Simulation summary

1. electron-impact fragmentation of MgBr2 gas into the cation MgBr⁺ and the atomic anion Br⁻: ωB97M-V//ωB97X-D3(BJ) (remark: not checked against measurements) thermochemical reaction threshold ΔE(0 K) 8.39 eV
2. the gas-phase dissociative electron attachment e⁻ + BiH2 → BiH⁻ + H: CCSD(T)//ωB97X-D3(BJ) (remark: not checked against measurements) thermochemical reaction threshold ΔE(0 K) 0.87 eV
3. the gas-phase dissociative electron attachment e⁻ + SnHEt → SnH⁻ + C2H5: CCSD(T)//ωB97X-D3(BJ) (remark: not checked against measurements) thermochemical reaction threshold ΔE(0 K) 0.96 eV
4. dissociative electron attachment to gas-phase SiFI yielding I⁻ and SiF: PBE0-D3(BJ)//ωB97X-D3(BJ) (remark: not checked against measurements) thermochemical reaction threshold ΔE(0 K) 0.15 eV
5. gas-phase dissociative electron attachment e⁻ + SiF(NMe2)3 → Si(NMe2)3⁻ + F: ωB97M-V//ωB97X-D3(BJ) (remark: not checked against measurements) thermochemical reaction threshold ΔE(0 K) 5.95 eV
6. ionizing electron–Au(PH3) collision yielding PH3⁺ + Au + 2e in the gas phase: r2SCAN-D4//ωB97X-D3(BJ) (remark: not checked against measurements) thermochemical reaction threshold ΔE(0 K) 10.86 eV
7. gas-phase dissociative ionization e⁻ + Si(OMe)(OEt) → Si(OMe) + OEt⁺ (rearranged) + 2 e⁻: B2GP-PLYP-D3(BJ)//ωB97X-D3(BJ) (remark: not checked against measurements) thermochemical reaction threshold ΔE(0 K) 11.04 eV
8. gas-phase DEA reaction AuI2 + e⁻ → AuI⁻ + I: B2GP-PLYP-D3(BJ)//ωB97X-D3(BJ) (remark: not checked against measurements) thermochemical reaction threshold ΔE(0 K) -0.10 eV
9. electron-impact fragmentation of RuOBr4 gas into the cation RuBr4⁺ and the atomic anion O⁻: ωB97M-V//ωB97X-D3(BJ) (remark: not checked against measurements) thermochemical reaction threshold ΔE(0 K) 10.82 eV
10. gas-phase dissociative electron attachment e⁻ + HfMeF2 → HfF2⁻ + CH3: ωB97M-V//ωB97X-D3(BJ) (remark: not checked against measurements) thermochemical reaction threshold ΔE(0 K) 2.15 eV
11. dissociative electron attachment to gas-phase ReOF4 yielding F⁻ and ReOF3: PBE0-D3(BJ)//ωB97X-D3(BJ) (remark: not checked against measurements) thermochemical reaction threshold ΔE(0 K) 1.42 eV
12. e + Si(NH3) → NH3+ + Si- + e (ion-pair production, gas phase): ωB97M-V//ωB97X-D3(BJ) (remark: not checked against measurements) thermochemical reaction threshold ΔE(0 K) 9.74 eV
13. the gas-phase dissociative ionization e⁻ + As(OH)3 → As(OH)2⁺ + OH + 2 e⁻: PBE0-D3(BJ)//ωB97X-D3(BJ) (remark: not checked against measurements) thermochemical reaction threshold ΔE(0 K) 11.34 eV
14. gas-phase dissociative ionization e⁻ + As(OMe)2 → As(OMe) + OCH3⁺ (rearranged) + 2 e⁻: ωB97M-V//ωB97X-D3(BJ) (remark: not checked against measurements) thermochemical reaction threshold ΔE(0 K) 10.18 eV
15. F-atom loss on electron ionization of gaseous RhFCl2 (products: RhCl2⁺ + F + 2 e⁻): ωB97M-V//ωB97X-D3(BJ) (remark: not checked against measurements; a ground state's spin is unsure) thermochemical reaction threshold ΔE(0 K) 13.07 eV
16. dissociative electron attachment to gas-phase VI3 yielding I⁻ and VI2: PBE0-D3(BJ)//ωB97X-D3(BJ) (remark: not checked against measurements) thermochemical reaction threshold ΔE(0 K) -0.86 eV